First-principles data

Compound; System; Functional; Remark; Core-level Zn 2p binding-energy shift (relative to its element's mean in the defect-free film) [eV]
In-Zn-O in the amorphous phase (In:Zn at. ratio 1:1); "Zn atom (neighbours O at 1.95, 1.95 and 2.08 Å; H at 1.61 Å; nearest metal Zn at 2.72 Å; 1.61 Å from the defect) at interstitial H (charge -1; as H on metal; nearest metals Zn at 1.6 Å, Zn at 1.6 Å, In at 2.9 Å, In at 2.9 Å and In at 3.2 Å)"; r2SCAN ΔSCF; "not checked against measurements; a learned potential made the glass; usually not the lowest form at this charge; includes a lasting rearrangement of the glass; without the cell's charged background, about 0.2 eV higher per unit of positive charge"; 0.13